DFT (LDA) gives Mo2Si (No. 139) a formation enthalpy of -0.19 eV per atom.

vdW-DF3-opt2 predicts that InB2AlN4 (I-4) has a calculated lowest direct bandgap of 3.213 eV.

DFT (r2SCAN) predicts that Cs2SrMg2S4 (No. 12) (remark: without LO-TO splitting) has a highest optical phonon frequency at Γ of 391 cm^-1.

DFT (r2SCAN) predicts that Ta2Mo2CN3 (No. 25) has a formation enthalpy of -0.68 eV per atom.